MgY2Te4 [C2/m] / hybrid DFT (HSE06) / calculated direct band gap 1.754 eV
Mg2SiO4 [Fddd], (001) surface, 13.5 Å film / HISS / calculated direct band gap 6.061 eV; vs observed: bulk Mg2SiO4 (forsterite, Pnma): band gap 8.4 eV (single crystal)
Sr6S5Se [C2/m], (010) surface plane, 6.4 Å film / hybrid DFT (HSE06) / calculated direct band gap 2.120 eV
PbTi2O5 [Pmmn], (100) surface plane, 3.7 Å film / hybrid DFT (HSE06) / calculated direct band gap 5.146 eV
Sr2TeBr2 [R-3m], two-dimensional crystal, 1 layer / HSEsol+SOC / calculated direct band gap 3.906 eV
MgHg2SSe2 [Cmc2_1], (010) surface plane, 10.9 Å film / DFT (PBEsol) / calculated direct band gap 1.012 eV
Sr2Bi2O2S3 [C2/m], (010) surface, 5.9 Å film / hybrid DFT (HSE06) / calculated direct band gap 0.504 eV
SnPtO4 [Cmmm] / HISS+SOC / calculated direct band gap 2.722 eV
InSbO3 [R-3] / HSEsol / calculated direct band gap 4.171 eV
HfPt2S3Se3 [Cm], two-dimensional crystal, 2 layers / HSE03 / calculated direct band gap 1.369 eV
Ga3SeS2 [Cm], two-dimensional crystal, 2 layers / rVV10 / calculated direct band gap 1.349 eV
PdPbF6 [R-3m], (11-20) surface plane, 7.3 Å film / hybrid DFT (HSE06) / calculated direct band gap 3.936 eV
Ga2Ge2O7 [C2/m] / HSE12 / calculated direct band gap 5.163 eV
Ga4AlP3As2 [R3m], (11-20) surface, 5.9 Å film / DFT (LDA) / calculated direct band gap 0.500 eV
MgMn2O8 [P-3m1], two-dimensional crystal, 2 layers / HSE06+D3 / calculated direct band gap 3.105 eV / orientationally averaged effective hole mass (harmonic average) 1.890 m₀
BiAsS3 [Pnma] / hybrid DFT (HSE06) / calculated direct band gap 1.644 eV
BeZnTe2 [P3m1], (11-20) surface plane, 10.3 Å film / DFT (r2SCAN) / calculated direct band gap 2.743 eV
RbK2SnSb3 [Cm], (010) surface plane, 8.6 Å film / hybrid DFT (HSE06) / calculated direct band gap 0.397 eV
ordered Hg0.75Zn0.25S [Cm], (010) surface plane, 10.1 Å film / DFT (r2SCAN) / calculated direct band gap 1.173 eV
ScSH [P-6m2], (11-20) surface, 6.9 Å film / TASK / calculated direct band gap 2.408 eV
Ru2CuO6 [P4_2/mnm], (100) surface plane, 9.0 Å film / hybrid DFT (HSE06) (remark: doubtful) / calculated direct band gap 0.269 eV
ordered AgCl0.5Br0.5 [Fmm2], (100) surface plane, 5.6 Å film / AM05 / calculated direct band gap 2.143 eV
Cd5S3SeTe [Imm2], (010) surface, 6.4 Å film / hybrid DFT (HSE06) / calculated direct band gap 1.878 eV
ordered Sn0.2Ge0.4Si0.4 [C2/m], (100) surface plane, 10.1 Å film, hydrogen-capped / hybrid DFT (HSE06) / calculated direct band gap 1.442 eV / surface energy γ relative to the bulk crystal and gas-phase H2 0.291 J m-2
La2ZnPtO6 [P21/c], (010) surface, 11.4 Å film / HISS / calculated direct band gap 2.653 eV
CdHg2SeO6 [P-1] / HSEsol / calculated direct band gap 2.662 eV
Sb2OSSe [C2/m], sheet, 2 layers / HSE06+D3 / calculated direct band gap 2.269 eV
La2WN4 [Fddd], (010) surface plane, 10.6 Å film / HISS / calculated direct band gap 2.594 eV
HBiSe2O6 [Cc] / r2SCAN+D3(BJ) / calculated direct band gap 4.171 eV
Bi4Sb2Se4Te5 [Cm], sheet, 2 layers / HSE06+D3 / calculated direct band gap 0.915 eV
GaAs [P42/mnm], (100) surface, 17.3 Å film / HSEsol / calculated direct band gap 1.593 eV; vs observed: bulk GaAs (F-43m): band gap 1.4 eV (300 K)
Cs2Cd2OSe2 [C2/m], (010) surface plane, 10.8 Å film / EV93 / calculated direct band gap 1.853 eV